At the hybrid DFT (HSE06) level, tetragonal SnSi7 (P-4m2) ((001) biaxial strain, ε = -1.2%) shows a calculated bandgap energy of 0.79 eV.
At the HSEsol level, Ga3NPSb (P3m1) (at 4 GPa) shows a density of states within about 0.2 eV of the Fermi energy of 0.077 states/eV per atom.
At the DFT (PBEsol) level, MgTiGa2 (P4/mmm) shows a lowest optical phonon frequency at Γ (imaginary shown as negative) of 145.2 cm⁻¹, a phonon contribution to the basal-plane electrical resistivity at room temperature of 10.85 μΩ·cm, a ρ_ph(300 K) along c of 9.427 μΩ·cm, a λ of 0.174 and an electronic mean free path ℓ at room temperature of 15.02 nm.
At the MACE-MPA-0 (machine-learned potential) level, orthorhombic AlRuGa (Cmcm) shows a lowest optical phonon frequency at Γ (imaginary shown as negative) of 114.0 cm⁻¹.
According to r²SCAN+SOC, hexagonal V3C2Si (P6_3/mmc) has an average volume per atom of 10.5 A^3/atom.
At the DFT (r2SCAN) level, Zr2TaSiC4 (P3m1) (-1.5% biaxial strain in the (11-20) plane) shows a lowest optical phonon frequency at Γ (imaginary shown as negative) of 54.31 cm⁻¹.
At the DFT (r2SCAN) level, tetragonal Li2GaBS4 (I-4) shows an effective mass of electrons of 0.46 m_e.
At the LDA+U level, orthorhombic La2AgMg (Amm2) shows an average v_F of 3.345 10⁵ m/s.